First-principles data

amorphous SiOₓ (x = 1.5) containing one interstitial In atom, charge +1, mean over cells
functional: r2SCAN+rVV10 on r2SCAN geometries
remark: not checked against measurements; the glass is a bond-switching model
barrier to migrate 10 Å from its lowest site: 1.39 eV

parallel bilayer of SnS2 on HfS2 in AbC CaB stacking, sites lettered from the bottom, anions in capitals, strained to a common lattice
functional: DFT (LDA)
remark: not checked against measurements
energy relative to AbC AbC stacking: 70.61 meV per unit cell
interlayer spacing between the facing atomic planes: 3.478 Å
electrostatic potential step (vacuum above minus below): 131.7 mV

bare Ru(0001) surface, reaction Hf(NMe2)4 → Hf(NMe2)3* + NMe2* (Hf(NMe2)4 = tetrakis(dimethylamido)hafnium) at a full inhibitor layer of HCOOH (bound by HCOOH → CHO2* + ½ H2; 7.6 per nm²), less one molecule per cell,, 1.57 nm² cell
functional: r2SCAN+rVV10
remark: the inhibitors move aside, over an unknown barrier
Bader charge of the reacting Ru atom at the transition state: 0.08 e
Bader charge of the reacting Hf atom at the transition state: 2.46 e
Bader charge of the reacting N atom at the transition state: -1.07 e

clean (100) surface of NiO, reaction Ni* + WCl6(g) → [1 W in Ni's place, with 4 Cl adsorbed]* + NiCl2(g) at a top Ni atom (originally bonded to 5 O), 1.38 nm² cell
functional: r2SCAN+rVV10
remark: not checked against measurements; another spin state is close in energy
reaction energy of the conversion: -2.39 eV

O/Cu(110) with 1.4 O atoms nm⁻² adsorbed on the originally clean surface, reaction 1/2 O2(g) → O(surface), 0.72 nm² cell
functional: r2SCAN+rVV10
remark: this method missed its lab check
mean reaction energy (from zero up to this coverage): -1.85 eV

amorphous SiBCN with 8% H (modelled as Si28B24N54C8H10), reaction B-N + H2 → B-H + H-N of one molecule with one B-N bond, at one 1.4 Å bond picked as typical, with the attacked B bonded to 2 N and 1 C, and the leaving N to 1 H, 1 B and 1 Si at angles of 120° and 123° to the bond
functional: PBE0-D3(BJ) on r2SCAN+rVV10 geometries
remark: the glass is a bond-switching model; this glass's gap and easiest reactions may be those of defects
calculated gap of the cell at Γ (before the molecule comes): 4.09 eV
calculated gap of the cell at Γ (with the molecule beside it, before it reacts): 4.08 eV

Si, Ti_{i}, net spin 3 μB at charge +1 and 2 μB at charge 0
functional: hybrid DFT (HSE06)
remark: this level is far from its measurements; such values missed their lab check
relaxation energy (charge +1, from the geometry of charge 0): 0.05 eV
Huang Rhys factor (charge +1, from the geometry of charge 0): 1.6
effective phonon energy (charge +1, along the +1/0 configuration coordinate): 29 meV
relaxation energy (charge 0, from the geometry of charge +1): 0.04 eV
Huang Rhys factor (charge 0, from the geometry of charge +1): 1.4
effective phonon energy (charge 0, along the +1/0 configuration coordinate): 27 meV

amorphous SiO2 with 4.1 Si-CH3 groups/nm², C atom (in C4H10Al; bonded to 3 H and C; one of 2 alike) of reacted AlEt3 (split into C4H10Al (on O) and C2H5 (on Si)), coverage 0.69 per nm²
functional: HSE06 ΔSCF on r2SCAN+rVV10 geometries
remark: not checked against measurements; one small patch, and a learned potential made the glass; other products may be lower
core-level C 1s binding-energy shift (relative to C bonded to 3 H and C in gaseous AlEt3): -0.13 eV